Within DFT-PBEsol, an arsenic dopant on a phosphorus site (AsP) in monazite-type BiPO4 (substituted fraction x = 1/4) is found to have a substitution energy of 3.93 eV.
HfTaC2 (space group P4/nmm) was studied in DFT-PBEsol, where its elastic constant C33 equals 672.4 GPa, its elastic constant C44 equals 191.2 GPa, its Poisson's ratio (Hill average) equals 0.204, its longitudinal speed of sound in a polycrystal equals 6.503 km/s, its transverse speed of sound in a polycrystal equals 3.963 km/s and its elastic Debye temperature equals 577.0 K.
Within SOGGA, LaCoGe2(001) surface (space group Cmcm) (12.6 Å thick film) (remark: doubtful: it includes the strain energy of another functional's geometry) is found to have a surface energy of 1.43 J/m2.
Within DFT (r2SCAN), a chlorine dopant on a boron site (ClB) in Ni2B (space group I4/mcm) (substituted fraction x = 1/8) is found to have a substitution energy of 4.20 eV.